First-principles data

Crystal	Space group	Theory	Remark	ω_max(Γ) [cm^-1]
cubic LuNi₄Ge	F-43m	HSE06	without LO-TO splitting	351
cubic YLaInSn	F-43m	r²SCAN	without LO-TO splitting	117